DFT results

Q: What does transition-state theory on ωB97M(2)//PBE0-D3(BJ) give for the gas-phase reaction Ir(iPr-amd)3 + H2O → Ir(OH)(iPr-amd)2 + HiPr-amd (iPr-amd: N,N'-diisopropylacetamidinato) (remark: not checked against measurements; the saddle lies below the separated products; the barrier from the reactants' complex may be much higher)?
A: The log10(k′/s⁻¹), with k′ the pseudo-first-order rate constant at 100 Pa co-reactant and 200 °C is -7.6, the log10(k′/s⁻¹), with k′ the pseudo-first-order rate constant at 100 Pa co-reactant and 300 °C is -5.8 and the log10(k′/s⁻¹), with k′ the pseudo-first-order rate constant at 100 Pa co-reactant and 400 °C is -4.5.

Task: estimate the transition-state theory on ωB97M(2)//PBE0-D3(BJ) result for the gas-phase reaction NiF2 + SiH4 → NiHF + SiH3F (remark: not checked against measurements; oxidative addition wasn't searched).
Answer: log10(k′/s⁻¹), with k′ the pseudo-first-order rate constant at 100 Pa co-reactant and 200 °C 2.9